Simulation summary

At the LDA level, C<sub>4</sub>Cl<sub>6</sub> (space group R-3m) (at 4.5 gigapascals) shows a V/N of 16.6 A^3/atom.
At the r²SCAN level, O<sub>6</sub>Pb<sub>2</sub>SnTi (space group Fm-3m) shows a V/N of 12.9 A^3/atom.
At the PBEsol level, LiVPO5 (space group Aem2) shows a V/N of 10.9 A^3/atom.
At the PBEsol level, Rb3TaTe4 (space group I-43m) (+2.4% biaxial strain in the (001) plane) shows a V/N of 43.1 A^3/atom.